Calculated properties

Au₂TiF₆ [P-31m, No. 162]
functional: PBEsol+U
volume: 14 Å³/atom

SrPbGe₂O₆ [Fm-3m, No. 225], -1.5% uniaxial strain along [111]
functional: rVV10
volume: 12 Å³/atom

In₅BAs₄Sb₂ [P3m1, No. 156]
functional: r2SCAN
volume: 28 Å³/atom

MgPb4S4Se [R3m]
functional: HSE06
volume: 25 Å³/atom

Ga6PAs5 [R3]
functional: PET-MAD-S 1.6 (machine-learned potential)
volume: 22 Å³/atom

Ti₄B₂SnPb [P2/m, No. 10]
functional: MS0
volume: 16 Å³/atom

Li₉Mg₂CoO₃ [P-3m1, No. 164]
functional: PBEsol
volume: 13 Å³/atom

CoPtPd₂ [I-4m2, No. 119]
functional: EAM (force field)
volume: 14 Å³/atom